C1 Ge5 Si1 Sn1 [Pm] / r2SCAN / mass density: 5.256 g/cm3 / ⟨d_NN⟩: 2.247 Å / lattice parameter a: 6.340 Å / unit-cell parameter b: 3.833 Å / c: 6.786 Å / ∠(a, c) of the conventional cell: 90.22 °
Se1 Te7 Ti1 Zr3 [Pm] / r2SCAN+D3(BJ) / mass density: 6.133 g/cm3 / ⟨d_NN⟩: 2.798 Å / lattice parameter a: 6.763 Å / unit-cell parameter b: 3.908 Å / c: 13.25 Å / ∠(a, c) of the conventional cell: 90.22 °
SnPb3Te4 [Pm-3m] / PBEsol / mass density: 7.905 g/cm3 / ⟨d_NN⟩: 3.202 Å / lattice parameter a: 6.405 Å / average distance from Pb to its 6 nearest neighbors: 3.202 Å / average distance from Sn to its 6 nearest neighbors: 3.202 Å
Cl1 O6 Pt1 Rb1 [P312] / r2SCAN / mass density: 5.193 g/cm3 / ⟨d_NN⟩: 1.867 Å / lattice parameter a: 4.896 Å / c: 6.347 Å / Cl-site bond length averaged over the 6 nearest neighbours: 1.713 Å